Within HSE06@PBE, a (001)-oriented orthorhombic plumbous fluoride surface (11.5-Å-thick slab) is found to have a calculated smallest direct gap of 5.864 eV. As measured, bulk PbF2 (cubic, Fm-3m) has a band gap of 5.0 eV.
Within HSEsol, a sheet of ordered GeSe0.25S0.75 is found to have an ionization potential of 4.72 eV.